Simulation summary

r²SCAN+rVV10 predicts that SrPdO3 (space group Pnma) has a density of 6.02 g/cm^3, a ΔE vs. competing phases of -16 meV atom⁻¹ and a cohesive energy of the solid of 4.68 eV per atom.
DFT (r2SCAN) predicts that MoB2O6 (space group P2221) has a net magnetic moment μ of 0.00 Bohr magnetons per atom.
DFT (PBEsol) predicts that ZrNbNi$_6$ (space group Pmm2) has a net magnetic moment μ of 0.00 Bohr magnetons per atom.
r²SCAN+rVV10 predicts that GeSiSe$_4$ (space group P$\bar{4}$2m) has an atomic volume of 25.4 A^3/atom.
r²SCAN+U predicts that BeCo$_2$Al$_6$O$_{12}$ (space group P$\bar{3}$m1) has a net magnetic moment μ of 0.00 Bohr magnetons per atom.
DFT (r2SCAN) predicts that Pd$_6$Au$_3$In (space group R$\bar{3}$m) has a formation energy per atom of -0.24 eV per atom.
DD-RSH-CAM with spin-orbit coupling gives zircon-type tantalum borate a calculated bandgap energy of 6.30 eV.
r²SCAN+rVV10 predicts that a (100)-oriented surface of chalcopyrite MgSnP$_2$ has a specific surface energy of 0.97 J/m2.
DFT (PBEsol) gives ThTiO$_4$ (space group I4$_1$/a) an incompressibility of 173 GPa.
r²SCAN+rVV10 predicts that BaAc2Te4 (space group I-42d) has a calculated bandgap energy of 1.93 eV.
r²SCAN+rVV10 gives a (22$\bar{1}$)-oriented surface of (SF$_6$)(F$_2$) (space group C2/m) a specific surface energy of 0.09 J/m2.
HSE06 (on a learned potential's structures, which DFT didn't relax again where its forces were small, with any size correction from that potential's own relaxations, and in HSE06's lattice) predicts that Sc2SiO5 (space group C2/c) (ion: Cu, by: interstitial, directions: 1) has a HSE06-calculated migration energy E$_m$ of Cu_i along the easiest route of 0.99 eV.
r²SCAN+U predicts that GaCrO$_4$ (space group Cmcm) has a density of 4.62 g/cm^3 and a ΔE vs. competing phases of 122 meV atom⁻¹.
DFT (r2SCAN) predicts that ZnNi$_2$In$_2$Rh$_2$SnO$_{12}$ (space group R3) has a maximum local moment m$_{max}$ of 1.50 μB, a magnetization of 0.11 T, a magnitude of the spin polarisation of the Fermi-level density of states of 100 % and a min(E$_{non}$-FM) − E$_{FM}$ of 15 meV per magnetic atom.
DFT (r2SCAN) predicts that KHf$_4$Ta$_2$Sb$_3$S$_{18}$ (space group C2/m) has a formation energy per atom of -1.20 eV per atom.
GW (G₀W₀@r²SCAN) predicts that HfSiO4 (space group I41/amd) (start: r²SCAN) has a calculated bandgap energy of 8.22 eV. When HfSiO4 (amorphous) is measured, the band gap is 6.0 eV.
DFT (r2SCAN) gives Zn$_4$TeS$_3$ (space group P3m1) a density of 4.64 g/cm^3 and a cohesive energy of the solid of 2.93 eV per atom.
r²SCAN+rVV10 predicts that MoFeSi (space group Cmcm) has an incompressibility of 246 GPa.
DFT (r2SCAN) predicts that a (103)-oriented surface of FeCoAl$_2$ (space group I4/mmm) has a specific surface energy of 2.41 J/m2.
DFT (r2SCAN) predicts that Ba$_5$PtTi$_{24}$O$_{54}$ (space group Pmm2) has a calculated bandgap energy of 2.02 eV.
hybrid DFT (HSE06) gives YBiO$_4$ (space group P2/c) a calculated bandgap energy of 2.15 eV.
DFT (r2SCAN) gives K2Sc12Ge3S12 (space group C2/m) a formation energy per atom of -1.88 eV per atom.
HSE06+D3 gives RbCaAs (space group P4/nmm) a formation energy per atom of -1.00 eV per atom.
r²SCAN+U predicts that Co$_8$OsO$_4$(SO$_4$)$_7$ (space group P1) has an incompressibility of 81 GPa.
DFT (r2SCAN) gives Lu$_6$Ni$_3$Zn$_2$ (space group I4/mmm) an incompressibility of 83 GPa.
r²SCAN+rVV10 predicts that SrHf(BO$_3$)$_2$ (space group R$\bar{3}$c) has a calculated bandgap energy of 5.96 eV.
DFT (r2SCAN) gives D019 yttrium trialuminide a shear modulus G of 45 GPa and an E of 112 GPa.
DFT (r2SCAN) gives HgPt4Te3 (space group R-3m) an incompressibility of 50 GPa.
DFT (r2SCAN) predicts that Zn$_4$HfTe$_6$ (space group P$\bar{3}$m1) has a formation energy per atom of -0.55 eV per atom.
DFT (r2SCAN) gives a (111)-oriented surface of CaMg$_2$Pt (space group Pnma) an electron work function of 3.23 eV.
r²SCAN+rVV10 predicts that Na$_2$Sc$_3$Cu$_4$Sn$_4$ (space group R$\bar{3}$m) has a calculated bandgap energy of 0.00 eV.
DFT (r2SCAN) gives Mo19FeSi40 (space group C222) a maximum local moment m$_{max}$ of 1.82 μB, a magnetization of 0.03 T, a magnitude of the spin polarisation of the Fermi-level density of states of 81 % and a min(E$_{non}$-FM) − E$_{FM}$ of 4 meV per magnetic atom.